Computed values

| Compound | Symmetry | Functional | Bulk modulus [GPa] |
|---|---|---|---|
| Mn₃Cu₁₃ | Im3̄m | r²SCAN | 142 |
| MgPd₂ | Cmcm | r2SCAN+rVV10 | 133 |
| SrNdGaO4 | I4mm | r²SCAN | 159 |
| kesterite Cu₂BeSnSe₄ | - | r2SCAN+rVV10 | 71 |
| PrGeO | R3̄m | r²SCAN | 97 |
| Au₄SnO₄ | P4₂/n | r²SCAN | 72 |
| Nd3Ga5SiO14 | P3 | r²SCAN | 113 |
| Sc2Cd3In3 | Pmmm | r²SCAN | 70 |
| Ac3SnSe2 | P-3m1 | r2SCAN+rVV10 | 55 |
| Ni8GeSi7 | P-1 | r²SCAN | 176 |
| BiTe | P-3m1 | r2SCAN+rVV10 | 32 |
| NbVO₅ | Cc | r²SCAN | 43 |